{"formula": "orthorhombic NbCuK2S4", "sg": "Fddd, no. 70", "case": "(100) facet, 5.5 Å thick layer", "xc": "DFT (PBEsol)", "E_vac − E_CBM [eV]": 3.72}
{"formula": "tetragonal NiSrSi3", "sg": "I4mm, no. 107", "case": "(100) facet, 10.4 Å thick layer", "xc": "MACE-MPA-0 (machine-learned potential)", "surface energy γ [J m-2]": 0.93}
{"formula": "tetragonal GaCuHf4", "sg": "P4/mcc, no. 124", "case": "B_{i}^{×} center, 24 atoms per supercell", "xc": "HSE06 hybrid DFT", "DOS within ~0.4 eV of EF [states/eV per atom]": 0.709}
{"formula": "CoPt2Cu", "sg": "R-3m", "xc": "PET-OMat-S (machine-learned potential)", "bulk modulus K [GPa]": 197}
{"formula": "L12 Pt3Ag", "sg": "Pm-3m", "case": "(311) surface, 5.9 Å film", "xc": "HSE06 hybrid DFT", "vacuum work function [eV]": 5.04}
{"formula": "burnt lime", "case": "Ir_{Ca} center, 1 in every 16 substituted", "xc": "rev-vdW-DF2", "net spin magnetic moment per cell [Bohr magnetons]": 1, "maximum local spin moment [Bohr magnetons]": 0.717}
{"formula": "perovskite TiYO3", "sg": "Pnma, no. 62", "case": "Si_{O} center (4-fold site), 1 in every 24 substituted", "xc": "r2SCAN+D3(BJ)", "remark": "doubtful: it includes the strain energy of another functional's geometry", "substitutional energy [eV]": 9.03}
{"formula": "rock-salt zinc monoxide", "expt.": "ZnO (P63mc): band gap 3.3 eV (298 K)", "xc": "DFT (PBEsol)", "computed maximum bandgap in the neighbourhood of the Fermi energy [eV]": 0.874, "computed highest occupied to lowest unoccupied eigenvalue gap [eV]": 0.874}
{"formula": "hexagonal Ni5Si3", "sg": "P6_3/mcm, no. 193", "case": "Va_{Ni}^{×} center (5-fold site), 32-atom host supercell, Ni-rich regime", "xc": "r2SCAN+rVV10", "formation enthalpy [eV]": 1.13}
{"formula": "triclinic ordered AlTeBr0.5I0.5", "sg": "P1, no. 1", "xc": "evGW0@r2SCAN", "computed energy gap [eV]": 3.69}
{"formula": "monoclinic RuTa5", "sg": "C2/m, no. 12", "xc": "DFT (PBEsol)", "average volume per atom [Å3/atom]": 16.8}
{"formula": "CrVMoO7", "sg": "P-1", "case": "Mn substituting for Cr, 1 in 4", "xc": "DFT (PBEsol)", "net spin magnetic moment per cell [Bohr magnetons]": 13, "maximum local spin moment [Bohr magnetons]": 3.177}
{"formula": "orthorhombic Au2GeSb", "sg": "Pmmn, no. 59", "case": "(100) facet, 12.5 Å thick layer", "xc": "r2SCAN+SOC", "vacuum work function [eV]": 4.60}
{"formula": "tetragonal Mo4W4Ta", "sg": "I4/mmm, no. 139", "case": "(100) facet, 18.9 Å thick layer", "xc": "HSE06 hybrid DFT", "remark": "doubtful: it includes the strain energy of another functional's geometry", "surface energy γ [J m-2]": 4.12}
{"formula": "orthorhombic Zn2MnN3", "sg": "Cmc2_1, no. 36", "xc": "DFT (PBEsol)", "remark": "not the ground state", "average volume per atom [Å3/atom]": 11.0}
{"formula": "Hf2NiC", "sg": "Cmcm", "case": "(001) surface, 10.1 Å film", "xc": "DFT (PBEsol)", "vacuum work function [eV]": 3.79}